Computed values

Formula, Theory, Phonon-limited resistivity at 300 K along the best direction in r2SCAN [μΩ cm], Ratio of the highest to the lowest resistivity by direction in r2SCAN, Phonon-limited resistivity at 77 K by Ziman's formula in r2SCAN [μΩ cm], Rise of the phonon-limited resistivity with temperature at 300 K in r2SCAN [% per K], Drude lifetime of the electrons at 300 K [fs], Plasma energy in r2SCAN [eV]
TiAl3-type Ni3Ta, DFT (r2SCAN), 8.89, 1.31, 1.24, 0.37, 26.9, 4.34